DFT results

* CrO3 (Ama2), -1.2% biaxial strain in the (001) plane: vdW-DF2 (remark: doubtful) reciprocal of the direction-averaged inverse hole effective mass 2.530 m0
* Al3As2BP2 (Pmm2, no. 25): PW91 reciprocal of the direction-averaged inverse hole effective mass 0.287 m0
* yttrium niobate (P-4m2, no. 115): PBE (remark: doubtful) reciprocal of the direction-averaged inverse hole effective mass 1.394 m0
* CdPb3STe3 (Pmm2, no. 25): PBE reciprocal of the direction-averaged inverse hole effective mass 0.546 m0
* Ca2NbO6Sc (P4/mmm, no. 123): PBE reciprocal of the direction-averaged inverse hole effective mass 1.375 m0
* ordered Hf0.5Zr0.5O2 (P-4m2, no. 115): PBEsol (remark: doubtful) reciprocal of the direction-averaged inverse hole effective mass 1.583 m0
* ThO2 (Fm-3m), -2% biaxial strain in the (001) plane: PBEsol (remark: doubtful) reciprocal of the direction-averaged inverse hole effective mass 1.167 m0
* Pb2SnTi3O9 (P4/mmm): PW91 reciprocal of the direction-averaged inverse hole effective mass 0.434 m0
* Sb2Se3 (Pnma), -1% uniaxial strain along [001]: PBE+D3(BJ) reciprocal of the direction-averaged inverse hole effective mass 0.391 m0, strain energy per atom 0.415 meV per atom, longitudinal stress in uniaxial tension (+) or compression (−) -0.482 GPa
* copper(I) sulfide (Pn-3m, no. 224): PBEsol reciprocal of the direction-averaged inverse hole effective mass 0.441 m0, elastic constant C11 79.36 GPa, elastic constant C12 77.48 GPa, elastic constant C44 -1.21 GPa [measured: Cu2S (chalcocite, P21/c): hole mass = 1.5 m_e (approximate)]
* ZrSnGeSi3N8 (R3m), -1.2% uniaxial strain along [0001]: GLLB-SC reciprocal of the direction-averaged inverse hole effective mass 0.596 m0
* ordered Ga0.5Al0.5P (P3m1, no. 156): PBE+D3 reciprocal of the direction-averaged inverse hole effective mass 0.316 m0
* ClFHRb (Ima2, no. 46): PBEsol (remark: doubtful) reciprocal of the direction-averaged inverse hole effective mass 2.292 m0
* Al2B2O7Sr (R32, no. 155), using the BaAl2B2O7 cell parameters: r2SCAN (remark: doubtful) reciprocal of the direction-averaged inverse hole effective mass 4.830 m0
* ordered Sc0.5Al0.5N (C2/m, no. 12), [010], [100] shear strain component = +4.5%: PBEsol reciprocal of the direction-averaged inverse hole effective mass 0.415 m0, strain energy per atom 8.551 meV per atom, shearing stress 6.192 GPa
* alpha-O4TeV (P21/c, no. 14), +4.5% axial strain along [100] at fixed cross-section: PBE (remark: doubtful) reciprocal of the direction-averaged inverse hole effective mass 3.779 m0